Simulation summary

r2SCAN+rVV10 gives monoclinic AsBPbS4 in P21, No. 4 a principal component of the electric field gradient at the lead site of -21.3 ×10²¹ V/m², a quadrupole asymmetry parameter for lead of 0.93, a principal component of the electric field gradient at the boron site of 2.47 ×10²¹ V/m², a quadrupole asymmetry parameter for boron of 0.16, a B NQCC (absolute value) of 2.42 MHz and a max. NQR freq. (B) of 1.22 MHz. r2SCAN gives Ti4InSnN2 in P-6m2 a principal component of the electric field gradient at the indium site of -22.5 ×10²¹ V/m², a quadrupole asymmetry parameter for indium of 0.00, an In NQCC (absolute value) of 421 MHz, a max. NQR freq. (In) of 70.1 MHz, a principal component of the electric field gradient at the tin site of -26.2 ×10²¹ V/m² and a quadrupole asymmetry parameter for tin of 0.00. r2SCAN+rVV10 gives monoclinic CaSe4ThTl2 in P2/m, No. 10 a principal component of the electric field gradient at the calcium site of 0.75 ×10²¹ V/m², a quadrupole asymmetry parameter for calcium of 0.22, a Ca NQCC (absolute value) of 0.741 MHz, a max. NQR freq. (Ca) of 0.158 MHz, a principal component of the electric field gradient at the thorium site of -13.3 ×10²¹ V/m² and a quadrupole asymmetry parameter for thorium of 0.96. r2SCAN+rVV10 gives tetragonal AgBrCl6Rb2 in I4/mmm, No. 139 a principal component of the electric field gradient at the bromine site of -97.4 ×10²¹ V/m², a quadrupole asymmetry parameter for bromine of 0.00, a Br NQCC (absolute value) of 727 MHz and a max. NQR freq. (Br) of 364 MHz. r2SCAN+rVV10 gives SrZnBi2 in Pnma a principal component of the electric field gradient at the strontium site of 0.77 ×10²¹ V/m², a quadrupole asymmetry parameter for strontium of 0.50, a Sr NQCC (absolute value) of 5.69 MHz, a max. NQR freq. (Sr) of 0.929 MHz, a principal component of the electric field gradient at the zinc site of -1.45 ×10²¹ V/m² and a quadrupole asymmetry parameter for zinc of 0.26. r2SCAN gives ScTiNi in Pnma a principal component of the electric field gradient at the scandium site of -1.09 ×10²¹ V/m², a quadrupole asymmetry parameter for scandium of 0.26, a Sc NQCC (absolute value) of 5.82 MHz, a max. NQR freq. (Sc) of 1.24 MHz, a principal component of the electric field gradient at the titanium site of 2.51 ×10²¹ V/m² and a quadrupole asymmetry parameter for titanium of 0.25. r2SCAN predicts that monoclinic Ga2Mg3Y2 in C2/m, No. 12 has a principal component of the electric field gradient at the yttrium site of -3.87 ×10²¹ V/m², a quadrupole asymmetry parameter for yttrium of 0.72, a principal component of the electric field gradient at the gallium site of 5.00 ×10²¹ V/m², a quadrupole asymmetry parameter for gallium of 0.03, a Ga NQCC (absolute value) of 20.7 MHz and a max. NQR freq. (Ga) of 10.3 MHz. r2SCAN gives Na3LiBe2F8 in P21/c a principal component of the electric field gradient at the lithium site of -0.064 ×10²¹ V/m², a quadrupole asymmetry parameter for lithium of 0.61, a Li NQCC (absolute value) of 0.062 MHz and a max. NQR freq. (Li) of 0.033 MHz. r2SCAN gives tetragonal Au2RhSc in I-4m2, No. 119 a principal component of the electric field gradient at the scandium site of -1.57 ×10²¹ V/m², a quadrupole asymmetry parameter for scandium of 0.00, a Sc NQCC (absolute value) of 8.34 MHz, a max. NQR freq. (Sc) of 1.79 MHz, a principal component of the electric field gradient at the rhodium site of 6.75 ×10²¹ V/m² and a quadrupole asymmetry parameter for rhodium of 0.00. r2SCAN+rVV10 gives monoclinic Na3PaTe6Ti2 in C2/m, No. 12 a principal component of the electric field gradient at the titanium site of 3.53 ×10²¹ V/m², a quadrupole asymmetry parameter for titanium of 0.07, a Ti NQCC (absolute value) of 21.1 MHz and a max. NQR freq. (Ti) of 4.52 MHz. r2SCAN+rVV10 predicts that monoclinic C6H14AgClN2O4 in P21/m, No. 11 has a principal component of the electric field gradient at the silver site of -25.4 ×10²¹ V/m², a quadrupole asymmetry parameter for silver of 0.22, a principal component of the electric field gradient at the nitrogen site of -5.37 ×10²¹ V/m², a quadrupole asymmetry parameter for nitrogen of 0.35, a N NQCC (absolute value) of 2.65 MHz and a max. NQR freq. (N) of 2.22 MHz. r2SCAN predicts that Suzuki-type Br8Li6Mg in Fm-3m, No. 225 has a principal component of the electric field gradient at the lithium site of 0.00 ×10²¹ V/m² and a principal component of the electric field gradient at the magnesium site of 0.00 ×10²¹ V/m².